First-principles data

| Compound | Symmetry | Functional | Remark | Energy of mixing from CuAlO2 and CuAlS2 in the R-3m structure [meV/atom] |
|---|---|---|---|---|
| CuAlSO | P2/m, monoclinic | MACE-MPA-0 (machine-learned potential) | doubtful: the cell and its end members may not have kept one structure | 206.9 |
| Cu₂Al₂S₃O | Pm, monoclinic | r2SCAN | doubtful: the cell and its end members may not have kept one structure | 123.7 |